{"formula": "Si", "case": "Al_Si-C_i pair, charge 0, spin 1/2, about C2v symmetry, nucleus: C with 2 Si at 1.82 Å and 1 Al at 1.88 Å, part of the defect and with the most spin", "xc": "HSE06 hybrid DFT", "isotropic ¹³C hyperfine coupling a [MHz]": 56.5, "axial ¹³C hyperfine coupling b (A∥ = a + 2b) [MHz]": 50.5, "net spin on the atom (in its Voronoi cell) [electrons]": 0.593, "net s spin on the atom (in its PAW sphere) [electrons]": 0.018, "net p spin on the atom (in its PAW sphere) [electrons]": 0.291}
{"formula": "4H-SiC", "sg": "P63mc", "case": "N on C's site next to interstitial H, 4H polytype, charge +1, spin 1/2, on the quasi-cubic site of C, about Cs symmetry, nucleus: C with 4 Si at 1.89 to 1.90 Å and 1 H at 2.06 Å, 2.06 Å from the atom with the most spin, mean of 2 alike", "xc": "r²SCAN on HSE06 geometries", "remark": "this charge is never the stable one; in a test radical the isotropic part was over 25% off the all-electron value", "isotropic ¹³C hyperfine coupling a [MHz]": 29.7, "axial ¹³C hyperfine coupling b (A∥ = a + 2b) [MHz]": 6.51}
{"formula": "C", "sg": "Fd-3m", "case": "F on C's site, charge -2, spin 1/2, about Cs symmetry, nucleus: C with 4 C at 1.52 to 1.55 Å, 2.31 Å from the atom with the most spin", "xc": "DD-PBE0 on HSE06 geometries", "isotropic ¹³C hyperfine coupling a [MHz]": 46.0, "axial ¹³C hyperfine coupling b (A∥ = a + 2b) [MHz]": 4.13, "net spin on the atom (in its Voronoi cell) [electrons]": 0.037}
{"formula": "beta-Si3N4", "sg": "P63/m, #176", "case": "C_Si, charge -1, spin 1/2, about C1 symmetry, nucleus: C with 3 N at 1.44 to 1.46 Å, part of the defect and with the most spin", "xc": "PBEsol on HSE06 geometries", "remark": "this charge is never the stable one", "isotropic ¹³C hyperfine coupling a [MHz]": 134, "axial ¹³C hyperfine coupling b (A∥ = a + 2b) [MHz]": 67.1, "net spin on the atom (in its Voronoi cell) [electrons]": 0.554}